Simulation summary

At the DFT-PBEsol level, rhombohedral ordered Hf0.5Zr0.5O2 (space group R-3m, No. 166) shows a cell length a of 3.572 Å, a cell length c of 17.50 Å, a ρ_calc of 8.598 g/cm³, a mean nearest-neighbour (NN) spacing of 2.182 Å and a minimum nearest-neighbour distance for Zr of 2.190 Å.

According to PBE+U, triclinic FeCu4As2O10 (space group P-1, No. 2) has a cell length a of 5.285 Å, a lattice parameter b of 6.187 Å and a cell length c of 6.559 Å.

According to DFT-PBE, monoclinic AlGa2InO6 (space group Cm, No. 8) (under 3 GPa) has a cell length a of 12.30 Å, a lattice parameter b of 3.111 Å, a cell length c of 6.082 Å, a ρ_calc of 5.549 g/cm³, a mean nearest-neighbour (NN) spacing of 1.889 Å and a smallest first-neighbour distance of oxygen of 1.832 Å.

At the DFT-PBEsol level, monoclinic ordered Ge2.5Si0.5N4 (space group Pm, No. 6) (-1.2% (001) biaxial strain) shows a cell length a of 7.877 Å, a lattice parameter b of 3.018 Å, a cell length c of 8.022 Å, a ρ_calc of 5.028 g/cm³, a mean nearest-neighbour (NN) spacing of 1.799 Å and a smallest first-neighbour distance of nitrogen of 1.737 Å.

At the rev-vdW-DF2 level, trigonal GeBiSb3Te7 (space group P3m1, No. 156) (-1.2% (0001) biaxial strain) shows a cell length a of 4.274 Å, a cell length c of 24.05 Å, a ρ_calc of 6.725 g/cm³, a mean nearest-neighbour (NN) spacing of 3.031 Å, a smallest first-neighbour distance of germanium of 2.991 Å and a distance from germanium to the furthest atom in its first coordination sphere of 2.994 Å.

According to rVV10, tetragonal SnCdO2 (space group P4mm, No. 99) has a cell length a of 4.030 Å, a cell length c of 4.417 Å, a ρ_calc of 6.091 g/cm³ and a mean nearest-neighbour (NN) spacing of 2.245 Å.

At the DFT-PBE level, Co2ZnO3 (space group C2/m) (no spin) shows a cell length a of 12.92 Å, a lattice parameter b of 2.961 Å, a cell length c of 2.961 Å, a ρ_calc of 6.966 g/cm³ and a mean nearest-neighbour (NN) spacing of 2.010 Å.

At the DFT-PBE level, tetragonal NiTa4As (space group P4/mcc, No. 124) shows a cell length a of 6.242 Å and a cell length c of 5.050 Å.